DFT results

When SnSi2 (P3m1) (-1.2% biaxial strain in the (0001) plane) is calculated with GFN1-xTB (tight binding), the volume is 24.8 Å³ per atom.